{"formula": "ordered Mg0.5Zn0.5Ga2O4", "sg": "F-43m", "case": "+2.4% equibiaxial strain in (110), other strain components zero", "xc": "DFT-PBE", "hole mass (harmonic mean over directions) [m_e]": 2.157, "energy relative to the unstrained cell [meV/atom]": 13.75, "mean in-plane stress, positive in tension [GPa]": 8.411}
{"formula": "LaYAl2O6", "sg": "I-42m", "case": "biaxially strained by +1% in the (100) plane", "xc": "r²SCAN+D3(BJ)", "hole mass (harmonic mean over directions) [m_e]": 1.032, "energy relative to the unstrained cell [meV/atom]": 2.970, "mean in-plane stress, positive in tension [GPa]": 4.490}
{"formula": "GeC4Si3", "sg": "P3m1", "case": "at 10 GPa", "xc": "GFN1-xTB (tight binding)", "hole mass (harmonic mean over directions) [m_e]": 0.966}
{"formula": "Ga6P5As", "sg": "P-4m2", "case": "+1% [100] uniaxial strain", "xc": "GLLB-SC", "hole mass (harmonic mean over directions) [m_e]": 0.225}